Calculated properties

Crystal & Symmetry & System & Functional & Result \\
\hline
Ga8P2As3Sb3 & Pm & Ge substituting for Ga (site 1 of 8), 1 in 16 & BEEF-vdW & calculated energy separation between the highest filled and lowest empty states 0.000 eV \\
AlZr5 & P-62m, No. 189 & - & DFT-PBEsol & cell volume per atom 21.3 Å3/atom \\